Calculated properties

compound; space group; method; remark; result
hexagonal Co2CuAgO4; No. 187; PET-OMat-S (machine-learned potential); -; "VRH shear modulus G 55.23 GPa; VRH Young's modulus 148.4 GPa; C11 251.7 GPa; C12 76.90 GPa; C13 95.80 GPa; C33 432.4 GPa"
cubic CrMgBa2O6; No. 225; DFT (r2SCAN); -; "VRH shear modulus G 82.44 GPa; VRH Young's modulus 206.0 GPa; Poisson's ratio ν_H in the Hill approximation 0.249; v_L (polycrystal) 6.445 km s⁻¹; transverse sound velocity v_t of the polycrystalline aggregate 3.724 km s⁻¹"
orthorhombic FeMnNb4Ta4; No. 65; PET-OMat-S (machine-learned potential); -; "VRH shear modulus G 44.43 GPa; VRH Young's modulus 123.9 GPa; max. Γ phonon freq. (computed cell) 242.4 cm⁻¹; mixing energy relative to Ta2Nb2Mn and Ta2Nb2Fe in the I4/mmm structure 2.966 meV/atom; Poisson's ratio ν_H in the Hill approximation 0.394; v_L (polycrystal) 4.603 km s⁻¹"
monoclinic Cu2MgSiS2Te2; No. 5; DFT (PBEsol); -; "VRH shear modulus G 24.10 GPa; VRH Young's modulus 64.52 GPa; max. Γ phonon freq. (computed cell) 460.0 cm⁻¹; Poisson's ratio ν_H in the Hill approximation 0.339; v_L (polycrystal) 4.613 km s⁻¹; transverse sound velocity v_t of the polycrystalline aggregate 2.279 km s⁻¹"
orthorhombic PdSbSe; No. 31; PET-MAD-S 1.6 (machine-learned potential); -; "VRH shear modulus G 27.60 GPa; VRH Young's modulus 74.54 GPa; Poisson's ratio ν_H in the Hill approximation 0.350; v_L (polycrystal) 3.987 km s⁻¹; transverse sound velocity v_t of the polycrystalline aggregate 1.915 km s⁻¹; θ_D from the mean sound velocity 226.8 K"
tetragonal Ga2ZnHf; No. 123; MACE-MPA-0 (machine-learned potential); -; "VRH shear modulus G 66.76 GPa; VRH Young's modulus 170.8 GPa; C11 200.0 GPa; C12 88.04 GPa; C13 93.81 GPa; C33 207.0 GPa"
monoclinic InBiNa2Se4; No. 10; SevenNet-0 (machine-learned potential); -; "VRH shear modulus G 16.06 GPa; VRH Young's modulus 41.67 GPa; Poisson's ratio ν_H in the Hill approximation 0.297; v_L (polycrystal) 3.212 km s⁻¹; transverse sound velocity v_t of the polycrystalline aggregate 1.726 km s⁻¹; θ_D from the mean sound velocity 192.7 K"
tetragonal CoTi5; No. 123; PET-OMat-S (machine-learned potential); -; "VRH shear modulus G 44.79 GPa; VRH Young's modulus 119.1 GPa; C11 185.7 GPa; C12 76.42 GPa; C13 91.37 GPa; C33 156.2 GPa"
SrYSi4; I-4m2; PET-OMat-S (machine-learned potential); -; "VRH shear modulus G 26.85 GPa; VRH Young's modulus 71.02 GPa; C11 84.83 GPa; C12 45.79 GPa; C13 52.31 GPa; C33 154.0 GPa"
rhombohedral Ti2GeO; No. 160; MACE-MPA-0 (machine-learned potential); doubtful: it relaxed to a cell whose proportions differ from the given one's by over 8%; "VRH shear modulus G 53.15 GPa; VRH Young's modulus 146.9 GPa; C11 285.9 GPa; C12 168.1 GPa; C13 158.3 GPa; C33 332.1 GPa"
orthorhombic AuKS; No. 63; PET-OMAD-S (machine-learned potential); -; "VRH shear modulus G 6.79 GPa; VRH Young's modulus 17.74 GPa; Poisson's ratio ν_H in the Hill approximation 0.306; v_L (polycrystal) 2.101 km s⁻¹; transverse sound velocity v_t of the polycrystalline aggregate 1.110 km s⁻¹; θ_D from the mean sound velocity 123.3 K"
HfTiO4; P21/m; DFT (PBEsol); -; "VRH shear modulus G 65.30 GPa; VRH Young's modulus 172.8 GPa; Poisson's ratio ν_H in the Hill approximation 0.323; v_L (polycrystal) 5.736 km s⁻¹; transverse sound velocity v_t of the polycrystalline aggregate 2.933 km s⁻¹"